Computed values

We ran r2SCAN on HSE06 geometries on B on In's site next to interstitial H in zinc-blende InP in F-43m (charge 0, spin 1/2, about C3v symmetry, nucleus: P with 4 In at 2.55 to 2.56 Å, 4.02 Å from the atom with the most spin, mean of 3 alike) (remark: this charge is never the stable one) and found that its spin density integrated over the atom's Voronoi cell is 0.025 electrons.

When a substitutional Er impurity at the Zn site in cubic MgZn7Se8 in F-43m, cubic (ordered alloy, Wyckoff position 4b, coordinated by 4 Se at an average distance of 2.47 Å) is calculated with r2SCAN with HSE06 band edges (remark: this method missed its lab check), the highest thermodynamically stable charge state is 1 e and the lowest stable defect charge state is 0.00 e.

We ran HSE06 ΔSCF on r2SCAN geometries on Rh on a lattice site in cubic C in Fd-3m, cubic (charge +1, atom: C with 4 C at 1.50 to 1.56 Å and 1 Rh at 2.57 Å, 2.6 Å from the defect) (remark: such values missed their lab check; one k-point can split like atoms by about 0.3 eV) and found that its C 1s binding energy shift with respect to the pristine bulk is 0.86 eV.

When Cu(P(CH3)3)(acac) adsorbed on Al-terminated θ-CuAl2(001) precovered with 5.5 CH3 per nm² (1.83 nm² cell, acac: acetylacetonate) is calculated with optB88-vdW//rev-vdW-DF2 (remark: the same calculation in rev-vdW-DF2 missed its lab check on clean surfaces; the surface itself rearranges; the layer rearranges into a higher form than its reference, and a lower one may exist; it may split as it lands; a bond is so stretched that an adsorbate may be little more than its pieces; the clean surface was searched harder than the layer), the adsorption energy difference from the bare surface (positive if weaker) is 0.77 eV.

When the reaction WOF4(g) + Si2Cl6(g) → WO(SiCl3)F3(g) + SiCl3F(g) is calculated with ωB97X-D3(BJ), the molar reaction entropy ΔrS at T = 298 K and p = 1 bar is 18.5 J/(mol K) and the ΔZPE of reaction is 0.4 kJ mol⁻¹.

We ran DD-PBE0 on HSE06 geometries on a Cu–Zr defect pair (Cu_i–Zr_Si) in alpha-quartz SiO2 (charge 0, spin 1/2, about C1 symmetry, nucleus: Cu with 3 O at 2.13 to 2.44 Å and 1 Zr at 2.61 Å, part of the defect and with the most spin) (remark: not checked against measurements; this charge is never the stable one) and found that its CQ(⁶³Cu) is 22.9 MHz.

When one Mn atom on free-standing pristine monolayer 1H-WSe2, at 4% biaxial tension is calculated with HSE06+rVV10 on r2SCAN+rVV10 geometries (remark: not checked against measurements; a trap on the path costs more to leave; assumes that the spin changes freely), the barrier to cross the sheet from its landing position is 0.95 eV.

When InGaZnO4 (R3m) with B on 11.1% of the Zn sites (1.4×10²¹ cm⁻³) (crystal with Ga and Zn in separate layers, periodic array of neutral dopants, at the undoped r2SCAN lattice, site symmetry m, no spin-orbit coupling) is calculated with HSE06 on r2SCAN geometries (remark: not checked against measurements; another form is close in energy, and other methods may prefer it), the εF − εc for the undoped host with a jellium background at matched electron concentration is 1.374 eV.

When the ligand transfer F* + BCl3 → Cl* + BFCl2, which hands Cl to a top Ga atom (originally bonded to 5 F; already with 2 Cl in place of as many F) on 5-coordinated surface site of GaF3 (01-12) (2.01 nm² supercell) is calculated with r2SCAN+rVV10 (remark: not checked against measurements; other bonds change too), the energy of reaction between the separated reactants and the separated products is -0.14 eV, the energy of the adsorbed products relative to the separated reactants, before desorption is -1.00 eV and the energy to desorb the gaseous product is 0.86 eV.

We ran BEEF-vdW on rev-vdW-DF2 geometries on an ordered monolayer of the amine C12H27N (R-NH2 → RNH2*, R = dodecyl) on pristine ZrN(100) (molecules packed at 3.18 per nm², 1 to a cell) (remark: this kind of calculation missed its lab check; such changes were mostly too negative; its size may be too small, as electrons can leak through the layer) and found that its change in work function after coating (Δφ) is -0.77 eV.

When HF/H3O⁺ etching of the Si–O bond of SiF2–O in the cyclic cluster SiF2O(SiH2O) modelling strained SiO2, in aqueous solution (associative alternative to the most favorable pathway found, 1 M etchant as a preformed complex, 3 added explicit waters) is calculated with DLPNO-CCSD(T)/CBS//B3LYP-D4 plus ωB97M-V/SMD solvation (remark: this method missed its lab check; rough, as a constrained structure stands in for a saddle), the Gibbs energy of activation at 25 °C taken as the largest increase from the reactants or any preceding minimum is 38.0 kJ mol⁻¹.

When the aqueous cleavage of the Si-O bond of Si(CH2CH2CF3)(OH)2-OSiH3 (a cluster model of a low-k film or a silane's monolayer) by H3PO4 (3 additional explicit waters, etchant concentration 1 mol/L, associative mechanism, alternative to the lowest-energy path located) is calculated with ωB97M-V/SMD//B3LYP-D4 (remark: this method missed its lab check), the Gibbs energy of activation at 25 °C taken as the largest increase from the reactants or any preceding minimum is 83.9 kJ mol⁻¹.

We ran r2SCAN ΔSCF on r2SCAN+rVV10 geometries on a C atom (bonded to O and Co; one of 2 alike) of intact adsorbed CoCp(CO)2 on bare GaAs(110) (coverage 0.74 per nm²) (remark: not checked against measurements) and found that its initial-state part of the C 1s shift (relative to C bonded to O and Co in gaseous CoCp(CO)2) is 1.42 eV.

When EtSH adsorbed on GaN(0001), with three F for every four top Ga atoms (molecularly adsorbed at 0.95 per nm²) is calculated with r2SCAN+rVV10 (remark: the slab has an unscreened polarization field; a bond of the surface opens), the Bader net charge on the adsorbed molecule or its fragments is 0.31 e and the vacuum-level change caused by the adsorbate is -0.65 eV.

We ran PBEsol ΔSCF on r2SCAN+rVV10 geometries on a surface Pt atom (bonded to 9 Pt, and to C and Co of the adsorbate; 0.2 Å above the adsorbate-free surface's top heavy atom) beside the adsorbed product of the step Co(C5H5)(CO)* → Co(C5H5)* + CO* (earlier: CoCp(CO)2 dissociates at its bond to CO) on clean Pt(111) surface (adsorption density 0.94 nm⁻²) (remark: its lab check passed, but had no case like this; the program warned about the relaxation's electronic state; the product may have lower forms) and found that its binding energy of the Pt 4f7/2 photoemission line (zero at the Fermi level, calibrated using one measured line) is 71.34 eV and its Pt 4f7/2 chemical shift referenced to the substrate's own Pt 4f7/2 line is 0.28 eV.

When oxygen interstitial near the heterointerface of an amorphous HfO2 film on amorphous In2O3 (on the a-HfO2 side, 3.1 Å from interface 1, bonds to Hf: 3 at charge 0, 3 at charge -2) is calculated with hybrid DFT (HSE06) (remark: one site in one model; shallow levels aren't counted; includes a wider rearrangement of the stack; the defect moves or rebonds away from this site; its depth differs with its charge), the lowest-formation-energy charge state with the Fermi level at the valence band edge of amorphous In2O3 is 0.00 e and the stable charge q with the Fermi energy at the amorphous In2O3 conduction-band edge is -2 e.

When an O atom (bonded to 3 Ga; 2.49 Å from the defect) at interstitial H (charge -1; as a hydroxyl; nearest metals Ga at 2.6 Å, Ga at 2.6 Å, Ga at 2.7 Å, Ga at 2.8 Å and Ga at 3.0 Å) in a-InGaO (In:Ga = 1:5) is calculated with LAK on r2SCAN geometries (remark: such values missed their lab check; a learned potential made the glass; metals trap two of the electrons, and in HSE06 such forms are almost never as stable as charge +1; includes a lasting rearrangement of the glass), the ¹⁷O C_Q is 3.92 MHz.

When the reaction Ir(MeCp)(chd)* → Ir(chd)* + (MeCp)* on Ir(211) precovered with 7.7 O per nm² (1.82 nm² cell, chd: 1,3-cyclohexadiene) is calculated with rev-vdW-DF2 (remark: this method missed its lab check on clean surfaces' barriers), the apparent activation energy relative to the gas-phase reactant is -2.33 eV.

When one S atom on free-standing monolayer h-BN with a six-atom hole (one ring) whose 6 rim atoms each carry one H is calculated with transition-state theory on HSE06-D3(BJ) on r2SCAN+rVV10 geometries (remark: not checked against measurements; bonds of the sheet break open; the atom probably desorbs more easily than it passes; rough, by a factor of ten or more; no tunnelling), the log10 of the rate constant in s⁻¹ for crossing the barrier through the sheet from the landing site at 25 °C is -24.8 and the log10 of the rate constant in s⁻¹ for crossing the barrier through the sheet from the landing site at 400 °C is -4.1.

When a substitutional C impurity at the O site in MgO (spin magnetic moments of 2 and 3 μB in charge states +2 and +1, respectively) is calculated with DD-r2SCAN (remark: one charge is never the lowest (negative U); such values missed their lab check), the Franck–Condon energy EFC in final charge state +1, from the ground-state geometry of initial charge state +2 is 5.22 eV.

When polar Pca2₁ HfO2 containing Sc on 6.25% of cation sites together with compensating O-site vacancies on 1.56% of O sites (biaxially strained (-1%) (001) film, single Hf30Sc2O63 SQS, coherent polarization reversal by exchange of the polar and nonpolar spacer layers) is calculated with DFT (r2SCAN) (remark: the same calculation in r2SCAN+rVV10 missed its lab check; real films switch at far lower fields), the intrinsic coercive field from max. dE/dP along the path, forward switching is 16.0 MV/cm and the intrinsic coercive field from the maximum slope of the switching path, backward is 14.7 MV/cm.

We ran PBEsol on HSE06 geometries on a substitutional Ir impurity at the Ti site in antiferrodistortive SrTiO3 (charge 0, spin 1/2, about C1 symmetry, nucleus: Sr with 12 O at 2.65 to 2.87 Å, 3.38 Å from the atom with the most spin) (remark: some of the distortion may be the host's own; the sign means little, as η is near 1) and found that its nuclear quadrupole coupling constant of ⁸⁷Sr is -6.16 MHz.

We ran HSE06 on r2SCAN geometries on an O atom (bonded to 2 Ga and 1 Zn; 3.98 Å from the defect) at interstitial H (charge -1; as a hydroxyl; nearest metals Zn at 2.3 Å, Ga at 2.3 Å, In at 2.5 Å, Ga at 2.8 Å and Ga at 3.0 Å) in a-In–Ga–Zn–O with cation ratio In:Ga:Zn = 1:4:1 (remark: such values missed their lab check; a learned potential made the glass; metals trap two of the electrons, and in HSE06 such forms are almost never as stable as charge +1) and found that its ¹⁷O C_Q is 4.46 MHz.

When an O atom (in C4H10AlO4; bonded to 2 O) of the adsorbed product of the step O-AlMe(OiPr)* + O3 → O-AlMe(OCMe2-OOOH)* (earlier: AlMe2(OiPr) monomer binds at O-H and loses Me as CH4) on α-Al2O3 (0001) (hydroxylated, bridging OH: 15.3 nm⁻²) (adsorption density 0.73 nm⁻²) is calculated with PBEsol ΔSCF on r2SCAN+rVV10 geometries (remark: not checked against measurements; the product may have lower forms; less sure, as electrons probably drifted into a level that the hole pulls down), the ΔEB(O 1s) vs. gaseous O3 (O bonded to 2 O) is -8.33 eV.

When a surface As atom (bonded to 3 In, and to Hf of the adsorbate; 0.4 Å below the adsorbate-free surface's top heavy atom) beside the adsorbed product of the step HfCl4 → HfCl3* + Cl* on clean InAs(110) surface (adsorption density 0.64 nm⁻²) is calculated with r2SCAN+rVV10 (remark: the product may have lower forms), the distance from As to its nearest bonded In neighbour is 2.66 angstrom, the maximum As–In bond length is 2.77 angstrom and the bond length between surface As and adsorbate Hf is 2.57 angstrom.

We ran DFT (PBEsol) on polar o-phase HfO2 (Pca2_1) doped with Sr on 3.12% of cation sites, with 1.56% of the O sites vacant for charge compensation and a further 1.56% vacant uncompensated (cell and ions relaxed to zero stress, single Hf31SrO62 SQS cell, single-domain state, 1 along the long axis, 3 along P measured from the fluorite phase) (remark: not checked against measurements) and found that its piezoelectric coefficient d33 is -2.5 pm/V, its piezoelectric coefficient d31 is -1.9 pm/V, its piezoelectric coefficient d32 is -2.3 pm/V, its piezoelectric coefficient d15 is -2.2 pm/V, its piezoelectric coefficient d24 is 7.4 pm/V and its d33,f piezo coefficient of a clamped thin film (c-axis direction) is -3.83 pm/V.

When Ge on Al's site in InAl3P4 in P-43m (an ordered alloy) is calculated with DD-RSH-CAM (remark: a lower state may be missing; a further charge may be stable; this method missed its lab check), the highest thermodynamically stable charge state is 1 e.

We ran PBEsol (partly with r2SCAN force constants) + T-matrix and Boltzmann transport on a substitutional B impurity at the In site in InN (charge state +1, 1 unpaired electron, off-centre B, no phonon scattering by free carriers, averaged over crystal directions) (remark: the same calculation in r2SCAN missed its lab check on dopants that give free carriers; the defect's scattering is probably a little low; leaves out scattering by the defect's spin or reorientation; from a small supercell, whose images affect the defect strongly; the host's gap nearly or wholly closes in this functional; sensitive to a small gap between the defect's levels) and found that its threshold defect concentration (10% decrease in lattice thermal conductivity κ_lat, 300 K) is 3e+18 cm^-3 and its threshold defect concentration (50% decrease in lattice thermal conductivity κ_lat, 300 K) is 4.6e+19 cm^-3.

We ran r2SCAN+rVV10 on the reaction O-H* + Sn(NMe2)4 → O-Sn(NMe2)3* + HNMe2 (first ligand exchange) on hydroxylated m-HfO2(-111) surface bearing 2.3 terminal and 2.3 bridging OH plus 2.3 H2O per nm² (1.31 nm² supercell) and found that its TS distance between the H and N atoms that become bonded is 1.27 angstrom, its TS distance between the Sn and O atoms that become bonded is 2.14 angstrom, its TS bond length of the O–H bond that is cleaved is 1.23 angstrom, its TS bond length of the Sn–N bond that is cleaved is 2.14 angstrom and its lower bound on ν_imag at the transition state is 638 1/cm.

We ran r2SCAN ΔSCF on an O atom (of a hydroxyl; neighbours Ga at 1.85 Å (which has 4 O), Zn at 1.97 Å (4 O); H at 0.984 Å; 0.98 Å from the defect) at interstitial H (charge +1; as a hydroxyl; nearest metals Ga at 2.4 Å, Zn at 2.5 Å, Ga at 2.6 Å, Zn at 3.1 Å and Zn at 3.1 Å) in a-GaZnO (Ga:Zn = 1:1) (remark: a learned potential made the glass; includes a lasting rearrangement of the glass; without the cell's charged background, about 0.2 eV higher per unit of positive charge) and found that its O 1s core-level binding energy shift relative to the O average in the defect-free film is 1.21 eV.

When a C atom (in C12H29N3Ta; bonded to N and 3 C) of the adsorbed product of the step O-H* + Ta(NtBu)(NEt2)3 → O-Ta(NtBu)(NEt2)2* + HNEt2 on amorphous Ta2O5 surface at a coverage of 4.7 OH per nm² (adsorption density 0.79 nm⁻²) is calculated with PBEsol ΔSCF on r2SCAN+rVV10 geometries (remark: not checked against measurements; one small patch, and a learned potential made the glass; the surface is metastable, as it has a lower form; the product may have lower forms), the core-level C 1s binding-energy shift (relative to C bonded to N and 3 C in gaseous Ta(NtBu)(NEt2)3) is -0.99 eV.

When an O atom (bonded to 1 H at 1.00 Å, 1 Si at 1.70 Å and 1 Hf at 2.26 Å; bonded to the added H; at the SiO2/HfO2 interface nearest the channel's lower face) at interstitial H (charge +1; 0.2 Å into the amorphous SiO2 from the SiO2/HfO2 interface nearest the channel's lower face) in a stack of HfO2/SiO2 (IL)/Si(110) is calculated with HSE06 ΔSCF (remark: atoms' shifts narrowly missed their lab check; one small model of the interface), the O 1s BE shift vs. the same atom without the defect is 2.00 eV.